Computed values

## fragmentation of adsorbed SiCl2SiCl3 into SiCl3 and SiCl2 adspecies on Si-terminated NbSi2(10-12)
harmonic transition-state theory on r²SCAN+rVV10//rev-vdW-DF2 results
remark: the same calculation in rev-vdW-DF2 missed its lab check on barriers; the saddle has no imaginary mode on a rigid slab
log10 of the forward rate constant in s⁻¹ (200 °C): 8.0
log10 of the forward rate constant in s⁻¹ (300 °C): 8.7
log10 of the forward rate constant in s⁻¹ (400 °C): 9.3
log10 of the backward rate constant in s⁻¹ (300 °C, per site at unit coverages): 5.4

## the reaction RhO(CH2CHCH2)* → RhO* + CH2CHCH2* on Rh(211)
harmonic transition-state theory on rev-vdW-DF2 results
remark: this method missed its lab check on barriers
log10 of the forward rate constant in s⁻¹ (200 °C): 10.8
log10 of the forward rate constant in s⁻¹ (300 °C): 11.2
log10 of the forward rate constant in s⁻¹ (400 °C): 11.5
log10 of the backward rate constant in s⁻¹ (300 °C, per site at unit coverages): 7.3

## *CH3C(CH2)NH → *CH3C(CH2)N + *H over Cu(111)
harmonic transition-state theory on RPBE//rev-vdW-DF2 results
log10 of the forward rate constant in s⁻¹ (200 °C): -4.6
log10 of the forward rate constant in s⁻¹ (300 °C): -1.5
log10 of the forward rate constant in s⁻¹ (400 °C): 0.6
log10 of the backward rate constant in s⁻¹ (300 °C, per site at unit coverages): 4.3

## elementary step Al(CH3)Cl* + * → AlCl* + CH3* on Ni(111)
harmonic transition-state theory on RPBE//rev-vdW-DF2 results
log10 of the forward rate constant in s⁻¹ (200 °C): 7.6
log10 of the forward rate constant in s⁻¹ (300 °C): 8.3
log10 of the forward rate constant in s⁻¹ (400 °C): 8.9
log10 of the backward rate constant in s⁻¹ (300 °C, per site at unit coverages): 9.1

## the reaction CO* → C* + O* on Ir(111) precovered with 3.9 C per nm², 1.03 nm² cell
harmonic transition-state theory on rev-vdW-DF2 results
remark: this method missed its lab check on clean surfaces' barriers; the barrier may be too high, as the path starts above the reactants' lowest state; the search may have missed a lower arrangement of the layer
log10 of the forward rate constant in s⁻¹ (200 °C): -28.2
log10 of the forward rate constant in s⁻¹ (300 °C): -21.2
log10 of the forward rate constant in s⁻¹ (400 °C): -16.2
log10 of the backward rate constant in s⁻¹ (300 °C, per site at unit coverages): 0.1
log10 of the reaction probability per collision from the gas (300 °C, if the layer doesn't block it): -19.9

## the reaction CCHCHCHCHCC* + O* → CCHCHCCHCC* + OH* on Mo(110)
harmonic transition-state theory on optB88-vdW//rev-vdW-DF2 results
remark: the same calculation in rev-vdW-DF2 missed its lab check on barriers
log10 of the forward rate constant in s⁻¹ (200 °C, per site at unit coverages): -3.4
log10 of the forward rate constant in s⁻¹ (300 °C, per site at unit coverages): -0.5
log10 of the forward rate constant in s⁻¹ (400 °C, per site at unit coverages): 1.6
log10 of the backward rate constant in s⁻¹ (300 °C, per site at unit coverages): 6.6

## dissociation of adsorbed SiCl2 into adsorbed SiCl and Cl on Si/Ti-terminated C54 TiSi2(131) (a < b < c setting)
harmonic transition-state theory on rev-vdW-DF2 results
remark: this method missed its lab check on barriers
log10 of the forward rate constant in s⁻¹ (200 °C): 12.2
log10 of the forward rate constant in s⁻¹ (300 °C): 12.3
log10 of the forward rate constant in s⁻¹ (400 °C): 12.3
log10 of the backward rate constant in s⁻¹ (300 °C, per site at unit coverages): 9.7
log10 of the reaction probability per collision from the gas (300 °C): 0.0

## the reaction SiClI* → SiI* + Cl* on Si-terminated CoSi2(111)
harmonic transition-state theory on RPBE//rev-vdW-DF2 results
log10 of the forward rate constant in s⁻¹ (200 °C): 5.5
log10 of the forward rate constant in s⁻¹ (300 °C): 6.8
log10 of the forward rate constant in s⁻¹ (400 °C): 7.7
log10 of the backward rate constant in s⁻¹ (300 °C, per site at unit coverages): 6.0